DFT results

We ran rev-vdW-DF2 on an adlayer of CO on Ru(10-11) (0.93 nm² cell) (remark: a forced packing, past saturation) and found that its average adsorption energy per adsorbate at a coverage of 16.2 nm⁻² (negative if bound) is -1.38 eV. We ran LAK on r2SCAN geometries on an O atom (bonded to 4 Zn; 3.67 Å from the defect) at an O vacancy (charge +2; the missing O was bonded to 1 Ga and 2 Zn; nearest metals Zn at 2.3 Å, Zn at 2.6 Å, Zn at 2.7 Å, Zn at 2.7 Å and Ga at 3.1 Å) in gallium zinc oxide (amorphous, 1 Ga per 5 Zn) (remark: such values missed their lab check; a learned potential made the glass; includes a lasting rearrangement of the glass) and found that its C_Q(¹⁷O) is 2.13 MHz. When RP-structured Sr2TiO4 (I4/mmm film in (001) orientation, strained -2% along both in-plane directions) is calculated with DD-PBE0 on r2SCAN+rVV10 geometries (remark: not checked against measurements), the calculated bandgap energy is 3.95 eV. When polar orthorhombic HfO2 (space group 29) with cation-site Ca at 3.12% and compensating O vacancies on 1.56% of the O sublattice ((001) film, +3% biaxial strain, Hf31CaO63 SQS cell, homogeneous polarization switching with polar and spacer layers interchanged) is calculated with HSE06 on r2SCAN+rVV10 geometries (remark: not checked against measurements; the path passes a structure below both polar states; may be too low, as this method's own top may lie elsewhere), the energy barrier for polarization reversal is 3.2 meV per formula unit.